Simulation summary

arsenic(III) oxide [Fdd2, No. 43] was studied in r²SCAN, where its ε_elec from r2SCAN equals 3.75.